| Crystal | Case | Method | Remark | Quadrupole coupling C_Q of ¹⁷O [MHz] | Field-gradient asymmetry η |
|---|---|---|---|---|---|
| amorphous InGaZnO4 (a-InGaZnO4) | O atom (bonded to 1 In, 1 Ga and 1 Zn; 2.73 Å from the defect) at an O vacancy (charge +2; the missing O was bonded to 2 In and 1 Zn; nearest metals In at 2.0 Å, In at 2.1 Å, Zn at 2.8 Å, Zn at 3.5 Å and Ga at 3.6 Å) | r2SCAN meta-GGA | such values missed their lab check; a learned potential made the glass; includes a lasting rearrangement of the glass; the sign means little, as η is near 1 | -3.34 | 0.99 |